DFT results

- Al2As5Ga2In(1 0 0) surface (space group I-4m2), 4.1 Å thick film: DFT (PBEsol) ionization potential (IP) 5.19 eV
- SSeZr (space group P3m1), freestanding sheet, 1 layer thick: PBE+D3(BJ) ionization potential (IP) 5.79 eV
- magnesium germanium phosphide (MgGeP2) (space group Pna21), (0 1 0) slab, 4.1 Å thick film: HSE06 hybrid DFT ionization potential (IP) 6.25 eV
- MgAu2TiGe2 (space group R3m), (11-20) surface, 6.4 Å film: DFT (PBEsol) ionization potential (IP) 4.48 eV